DFT results

Task: estimate the r2SCAN meta-GGA result for Sc5SbSe4 (Immm).
Answer: ρ(300 K) for 8 nm × 8 nm wire from r2SCAN 62.6 uOhm cm

Task: estimate the r2SCAN+rVV10 result for RbPrTe₄ (#125) (remark: 4f moments left out).
Answer: magnetic moment per atom 0.00 μB per atom

Task: estimate the r2SCAN meta-GGA result for the (001) surface of Sr(N3)2 (Fddd).
Answer: E_surf 0.36 J/m²

Task: estimate the r2SCAN, at 300 K with vibrations result for Fe3Co4Al (Im-3m).
Answer: V(300 K) from r2SCAN with phonon contributions 11.54 Å³/atom